We ran HSE03 on a (010)-oriented Ru3GaAl2 surface (space group Cmmm, orthorhombic) (film 12.6 angstroms in thickness) and found that its vacuum work function is 4.9 eV.

When a (100)-oriented SrMgSn surface (space group Pnma, orthorhombic) (film 16.2 angstroms in thickness) is calculated with LDA, the vacuum work function is 4.3 eV.

We ran vdW-DF on a (110)-oriented half-Heusler ZrNiGe surface (film 6.2 angstroms in thickness) and found that its vacuum work function is 3.7 eV.

We ran GGA-PBEsol on a (001)-oriented TaNb2Ge6 surface (space group C222, orthorhombic) (film 6.7 angstroms in thickness) and found that its vacuum work function is 4.2 eV.

When a (10-11)-oriented LaY4Al2 surface (space group R-3m, rhombohedral) (film 9.0 angstroms in thickness) is calculated with HSE, the vacuum work function is 2.7 eV.

When a (001)-oriented Cr2As surface (space group P4/nmm, tetragonal) (film 12.4 angstroms in thickness) is calculated with TASK (remark: doubtful), the vacuum work function is 3.5 eV.

We ran r²SCAN on a (10-10) film of Sc2InN (about 14 Å thick (on the ordered crystal's own axes), with Tl for the outermost In) and found that its vacuum work function is 3.4 eV.

We ran v2-sregTM on a (100)-oriented Y2HfRh2 surface (space group P4/mbm, tetragonal) (film 13.9 angstroms in thickness) and found that its vacuum work function is 3.4 eV.

When the (100) surface of Hf2ZrN (space group Cmmm) (4.8 Å film) is calculated with GGA-PBEsol, the vacuum work function is 3.9 eV.

We ran HSE on the (100) surface of Ca2Pd3 (space group P4/mbm) (7.0 Å film) and found that its vacuum work function is 3.0 eV.

When the (110) surface of TiPdNiSn (space group F-43m) (4.4 Å film) is calculated with HSE, the vacuum work function is 4.3 eV.

We ran SOGGA on a (100)-oriented slab of BaZn2InSn (thickness ≈ 9 Å, indices referred to the ordered cell, Ga substituted for the outermost In) and found that its vacuum work function is 3.5 eV.

When the (11-20) surface of Be2Hf (space group P6/mmm) (3.8 Å film) is calculated with HSE, the vacuum work function is 4.2 eV.

We ran r²SCAN on a (101)-oriented ZrW4Mo5 surface (space group P4/mmm, tetragonal) (film 6.2 angstroms in thickness) and found that its vacuum work function is 3.9 eV.

We ran r²SCAN on a (11-20)-oriented Ca4La surface (space group R-3m, rhombohedral) (film 3.8 angstroms in thickness) and found that its vacuum work function is 2.9 eV.

We ran BEEF-vdW on the (110) surface of Pt2Au (space group I4/mmm) (5.9 Å film) and found that its vacuum work function is 5.7 eV.

We ran GGA-PBEsol on the (11-20) surface of PdCuSn2 (space group P-3m1) (6.1 Å film) and found that its vacuum work function is 4.3 eV.

When a selenium substitutional on tellurium (5-fold site) in a sheet of InSbTe2 (1/16 substitution) is calculated with v2-sregTM, the vacuum work function is 4.0 eV.

When a (110)-oriented SrLa4Ag5 surface (space group P4/mmm, tetragonal) (film 10.7 angstroms in thickness) is calculated with GGA-PBEsol (remark: doubtful: the cells may differ in a second way, such as a distortion that only some of them made, so their differences needn't come from the stated change), the vacuum work function is 2.8 eV.

When a (001)-oriented slab of NbNi2 (thickness ≈ 11 Å, indices referred to the ordered cell) is calculated with r²SCAN, the vacuum work function is 4.6 eV.

We ran GGA-PBEsol on a (100)-oriented ScNi2B2C surface (space group I4/mmm, tetragonal) (film 5.0 angstroms in thickness) and found that its vacuum work function is 4.3 eV.

We ran r²SCAN on a (100)-oriented YCo2BGe surface (space group I4mm, tetragonal) (film 3.7 angstroms in thickness) and found that its vacuum work function is 3.9 eV.

We ran r²SCAN on a (100)-oriented Sr2MnTeO6 surface (space group I4/m, tetragonal) (film 8.4 angstroms in thickness) (remark: not the ground state) and found that its vacuum work function is 5.1 eV.

When the (101) surface of IrIn2 (space group I4/mcm) (12.8 Å film) is calculated with GAM, the vacuum work function is 4.2 eV.